We ran r²SCAN on HoCo2B2 (I4/mmm) and found that its absorption cross section per unit volume of a small sphere in water from 400 to 700 nm is 20 μm²/μm³ and its absorption cross section per unit volume of a small sphere in water from 700 to 1350 nm is 6.3 μm²/μm³. When Au$_3$Ge$_2$Bi$_2$ (C2/m, #12) is calculated with r²SCAN+rVV10, the atomic volume is 24.3 Å^3/atom. We ran r²SCAN on Ba$_2$Ga$_7$Si (P$\bar{4}$m2, #115) and found that its absorption cross section per unit volume of a small sphere in water from 400 to 700 nm is 11 μm²/μm³ and its absorption cross section per unit volume of a small sphere in water from 700 to 1350 nm is 4.0 μm²/μm³. When Na$_6$ZnF$_8$ (Fm$\bar{3}$m, #225) is calculated with r²SCAN, the Zn 3d orbital occupancy per atom is 10, the occupied Zn 3d band centre relative to the VBM is -2.69 eV, the F 2p orbital occupancy per atom is 5.8 and the occupied F 2p band centre relative to the VBM is -1.83 eV.